With revPBE, we obtain for GaAl3Sb2As2 (Amm2) a harmonic mean of the directional hole effective masses of 0.144 m_0.
With LDA+U, we obtain for HgCdMgTe3 (Imm2, no. 44) a harmonic mean of the directional hole effective masses of 0.150 m_0.
Calculations on a 2D form of MoTe4Br (P-1, no. 2) (1 layer thick) with r²SCAN yield a harmonic mean of the directional hole effective masses of 0.660 m_0.
With PBE, we obtain for Al10As2Sb5P3 (Pm) a harmonic mean of the directional hole effective masses of 0.270 m_0.
Calculations on a sheet of W2SSe3 (C2/m) (1 layer) with optB88-vdW yield a harmonic mean of the directional hole effective masses of 0.455 m_0.
With PBE, we obtain for GeCO4 (P1, no. 1) (remark: doubtful) a harmonic mean of the directional hole effective masses of 4.656 m_0.
With PBEsol, we obtain for In2Cu3ScO6 (C2/m, no. 12) (remark: doubtful) a harmonic mean of the directional hole effective masses of 2.744 m_0.
Calculations on Ti2GeO6 (C222, no. 21) with PBE (remark: doubtful) yield a harmonic mean of the directional hole effective masses of 2.325 m_0.
With LDA, we obtain for RbBS3 (P21/c, no. 14) a harmonic mean of the directional hole effective masses of 1.198 m_0.
With PBE+D3, we obtain for As2Se3 (C2/m, no. 12) a harmonic mean of the directional hole effective masses of 0.216 m_0.
Calculations on Ge2SiCN4O2 (P1, no. 1) with PBE+D3(BJ) yield a harmonic mean of the directional hole effective masses of 1.624 m_0 and an enthalpy of mixing ΔH_mix from the Cc end members GeSiN2O and GeCN2O of 20.87 meV/atom.
Calculations on a 2D form of Al2TeSe with LDA (remark: doubtful) yield a harmonic mean of the directional hole effective masses of 0.260 m_0.